Computed values

* potassium lithium cadmium sulfide (KLiCdS2) [I-4m2]: PBEsol conduction-band effective mass 0.24 m_0
* KInP2S6 [Imm2]: vdW-DF3-opt1 (remark: doubtful) conduction-band effective mass 0.52 m_0
* ordered Sc1.5In0.5YN3 [Pmmm]: PBEsol (remark: doubtful) conduction-band effective mass 0.24 m_0
* potassium lithium antimonide (KLi2Sb) [R-3m]: r²SCAN conduction-band effective mass 0.25 m_0
* ordered NaTlSe2.5S0.5 [Cm]: r²SCAN (remark: doubtful: it relaxed to a cell whose proportions differ from the given one's by over 8%) conduction-band effective mass 0.35 m_0
* AlGaSe5 [I-4]: HSE06 (remark: doubtful) conduction-band effective mass 0.26 m_0
* AgHSe [Aem2]: r2SCAN+D3(BJ) conduction-band effective mass 0.33 m_0
* ordered Si0.5Ge0.5SSe [Imma]: LDA conduction-band effective mass 0.28 m_0